Computed values

splitting of BHOC(CH$_3$)(CHC(CH$_3$)(O))* on Mo(321) into co-product adsorbates acetylacetonate (acac*) and BH*, acac: acetylacetonate / harmonic transition-state theory on r²SCAN+rVV10//rev-vdW-DF2 (remark: the same calculation in rev-vdW-DF2 missed its lab check on barriers) / base-10 logarithm of the forward reaction rate constant in s⁻¹ at 200 °C: 9.0 / base-10 logarithm of the forward reaction rate constant in s⁻¹ at 300 °C: 9.7 / base-10 logarithm of the forward reaction rate constant in s⁻¹ at 400 °C: 10.1 / log10 of the reverse rate constant in s⁻¹ at 300 °C, per site at unit coverages: 5.4
reaction Ru(tmm)(CO)3* → Ru(CO)3* + tmm* on Ru(0001) precovered with 3.1 tmm per nm², 1.59 nm² cell, tmm: trimethylenemethane / harmonic transition-state theory on r²SCAN+rVV10//rev-vdW-DF2 (remark: the same calculation in rev-vdW-DF2 missed its lab check on clean surfaces' barriers; only an estimate, as no saddle converged; may be too fast, as any rise to the separated fragments isn't counted) / base-10 logarithm of the forward reaction rate constant in s⁻¹ at 200 °C: -8.8 / base-10 logarithm of the forward reaction rate constant in s⁻¹ at 300 °C: -5.8 / base-10 logarithm of the forward reaction rate constant in s⁻¹ at 400 °C: -3.6 / log10 of the probability of reaction per impinging gas molecule at 300 °C, provided the layer does not block it: -18.2